Computed values

WC gives Ge$_{2}$NiSi$_{2}$Ta$_{3}$ in Pmm2 a near-Fermi-level density of states (DOS, window half-width ≈ 0.2 eV) of 0.378 states/eV per atom.
MGGAC gives S$_{2}$Ta in R-3m (under an applied pressure of 6 GPa) a near-Fermi-level density of states (DOS, window half-width ≈ 0.2 eV) of 0.445 states/eV per atom and a mean Fermi speed of 5.869 10⁵ m/s.
DFT (PBEsol) gives Au$_{2}$In$_{3}$Pt in P4/mmm a near-Fermi-level density of states (DOS, window half-width ≈ 0.2 eV) of 0.323 states/eV per atom, a C11 of 131.0 GPa, a C12 of 100.9 GPa, a C13 of 107.0 GPa, a C33 of 144.1 GPa and a C44 of 25.81 GPa.
mBEEF gives BaS$_{3}$V in Pm-3m (under an applied pressure of 6 GPa) a near-Fermi-level density of states (DOS, window half-width ≈ 0.2 eV) of 0.629 states/eV per atom and an electron spin polarization in an energy window around E$_{F}$ of 90.42 %.
r2SCAN+D4 gives Ga$_{2}$NP in R3m (under an applied pressure of 8 GPa) a near-Fermi-level density of states (DOS, window half-width ≈ 0.2 eV) of 0.056 states/eV per atom.
vdW-DF2 predicts that KPrS2 in R-3m (+0.8% biaxial strain in the (0001) plane) (remark: doubtful: the cells may be in different spin or electronic states, so their differences needn't come from the stated change) has a near-Fermi-level density of states (DOS, window half-width ≈ 0.2 eV) of 1.649 states/eV per atom and a mean Fermi speed of 0.472 10⁵ m/s.
MS0 gives PbTeS4 in P2/m a near-Fermi-level density of states (DOS, window half-width ≈ 0.2 eV) of 0.216 states/eV per atom.
r2SCAN+D3(BJ) gives Se$_{2}$Ta in R3m (under an applied pressure of 6 GPa) a near-Fermi-level density of states (DOS, window half-width ≈ 0.2 eV) of 0.728 states/eV per atom, a mean Fermi speed of 3.047 10⁵ m/s, a Hill-averaged shear modulus G$_{H}$ of 47.82 GPa, a VRH Young's modulus of 121.2 GPa, a C11 of 207.4 GPa and a C12 of 71.09 GPa.
WC gives La2CrCu3P4 in P-4m2 a near-Fermi-level density of states (DOS, window half-width ≈ 0.2 eV) of 0.466 states/eV per atom, an electron spin polarization in an energy window around E$_{F}$ of -6.43 % and a max. atomic spin moment m$_{s}$ of 2.886 Bohr magnetons.
DFT (PBEsol) predicts that 1T-PdSe2 in P-3m1 (+1.2% shear strain between [0001] and [1-100]) has a near-Fermi-level density of states (DOS, window half-width ≈ 0.2 eV) of 0.407 states/eV per atom, a mean Fermi speed of 5.707 10⁵ m/s, an elastic strain energy of 0.157 meV per atom and a σ$_{shear}$ of 0.262 GPa.
DFT (PBEsol) predicts that Al$_{5}$Co$_{2}$Ta in I4/mmm has a near-Fermi-level density of states (DOS, window half-width ≈ 0.2 eV) of 0.214 states/eV per atom, a Hill-averaged shear modulus G$_{H}$ of 109.0 GPa, a VRH Young's modulus of 265.5 GPa, a C11 of 296.4 GPa, a C12 of 85.22 GPa and a C13 of 98.81 GPa.
optB88-vdW predicts that AlC$_{2}$HgNb$_{4}$ in P-6m2 has a near-Fermi-level density of states (DOS, window half-width ≈ 0.2 eV) of 0.405 states/eV per atom.
HSE12 gives Pd2AuAgSn4 in P-3m1 (+1.5% uniaxial strain along [0001]) a near-Fermi-level density of states (DOS, window half-width ≈ 0.2 eV) of 0.274 states/eV per atom and a longitudinal stress in uniaxial tension (+) or compression (−) of 1.751 GPa.
DFT (PBEsol) gives La$_{3}$N$_{2}$Pb in I4/mmm (in the unit cell of La$_{3}$SnN$_{2}$) a near-Fermi-level density of states (DOS, window half-width ≈ 0.2 eV) of 0.592 states/eV per atom.
AM05 predicts that La4O3 in I4/mmm has a near-Fermi-level density of states (DOS, window half-width ≈ 0.2 eV) of 0.673 states/eV per atom.
r2SCAN+SOC predicts that BaIn$_{6}$Sn$_{2}$ in P4/mmm (remark: doubtful) has a near-Fermi-level density of states (DOS, window half-width ≈ 0.2 eV) of 0.622 states/eV per atom.
MS-PBEl predicts that In$_{5}$NSb$_{4}$ in Cmmm has a near-Fermi-level density of states (DOS, window half-width ≈ 0.2 eV) of 0.447 states/eV per atom.
BLYP predicts that a sheet of ClOTi has a near-Fermi-level density of states (DOS, window half-width ≈ 0.2 eV) of 0.567 states/eV per atom.
PBEsol+D3(BJ) gives AlCu$_{2}$Ga$_{5}$La$_{2}$ in Amm2 a near-Fermi-level density of states (DOS, window half-width ≈ 0.2 eV) of 0.362 states/eV per atom.
hybrid DFT (HSE06) gives C$_{2}$Cr$_{3}$N$_{2}$Ti in C2/m a near-Fermi-level density of states (DOS, window half-width ≈ 0.2 eV) of 0.141 states/eV per atom.
DFT (r2SCAN) predicts that Cu$_{6}$GeSc$_{2}$ in C2/m (+1.5% uniaxial strain parallel to [100]) has a near-Fermi-level density of states (DOS, window half-width ≈ 0.2 eV) of 0.499 states/eV per atom and a longitudinal stress in uniaxial tension (+) or compression (−) of 2.277 GPa.
DFT (r2SCAN) gives BiCuInNi$_{3}$ in P-6m2 a near-Fermi-level density of states (DOS, window half-width ≈ 0.2 eV) of 0.473 states/eV per atom.
vdW-DF gives FeInNbRu in F-43m (+3% biaxial strain parallel to (001), zero out-of-plane strain) a near-Fermi-level density of states (DOS, window half-width ≈ 0.2 eV) of 0.339 states/eV per atom, a mean Fermi speed of 1.663 10⁵ m/s, an elastic strain energy of 33.82 meV per atom and a ⟨σ$_{∥}$⟩ (tension positive) of 10.23 GPa.
WC predicts that GePt$_{2}$SnSr in P4/nmm has a near-Fermi-level density of states (DOS, window half-width ≈ 0.2 eV) of 0.464 states/eV per atom.